Simulation summary

Cr3Fe3Ir2N2 (Fmmm, orthorhombic) by DFT-PBEsol (remark: doubtful: the cell and its end members may not have kept one structure) → energy of mixing from Cr3IrN and Fe3IrN in the Pm-3m structure -23.48 meV/atom